compound, space group, case, functional, remark, "most stable charge state (at the core, Fermi level at mid-gap) [e]", "most stable charge state (in the bulk, Fermi level at mid-gap) [e]", "transition level above the bulk valence band (+1/0, at the core) [eV]", "transition level above the bulk valence band (0/-1, at the core) [eV]", "transition level above the bulk valence band (+3/+1, in the bulk) [eV]", "transition level above the bulk valence band (+1/0, in the bulk) [eV]"
CSi, P6_3mc, "N interstitial at the Si core of the vacancy-type Frank partial, 4H polytype, Burgers vector 1/4[0001], line along ⟨11-20⟩, fault plane (0001), lowest core structure found, one defect per 12.3 Å of line", HSE06 on r²SCAN geometries, not checked against measurements, 0.00, 0.00, 1.41, 1.99, 0.67, 0.92